Simulation summary

a mean-field microkinetic model on optB88-vdW//rev-vdW-DF2 (worse than guessing on published processes) gives thermal ALD of Ni on Ni(111) from NiCl2, then CH3OH (doses: 10 Pa for 2 s then 100 Pa for 10 s, with 5 s purges) (remark: this model missed its lab check; growth may be false or begin too cold, as the functionals may put it too far downhill; unlimited, CVD-like growth from an endless supply of gas) a net Ni loading per cycle at T = 400 °C of 1.1 atoms/nm².
a mean-field microkinetic model on r2SCAN+rVV10//rev-vdW-DF2 (worse than guessing on published processes) gives thermal ALD of NiSi from Ni(TMEDA)Cl₂ followed by SiH₂I₂ on the Ni/Si-terminated NiSi(010) surface (cell axes ordered b < a < c) (doses: 10 Pa for 2 s then 100 Pa for 10 s, with 5 s purges, tmeda: tetramethylethylenediamine) (remark: this model missed its lab check; growth from the precursor alone may be false; the model has no sink for the precursor's carbon, so any that stays limits growth; some by-products' volatility is assumed; the precursor may be bound too weakly, as this method favours another spin; saturation is unsure, as dense layers rebuild the surface; self-limited growth, off the film's composition; the amount may depend on the film's assumed reach) a net Ni loading per cycle at T = 300 °C of 7.3 atoms/nm², a net Si loading per cycle at T = 300 °C of 15 atoms/nm², a net Ni loading per cycle at T = 400 °C of 13 atoms/nm² and a net Si loading per cycle at T = 400 °C of 27 atoms/nm².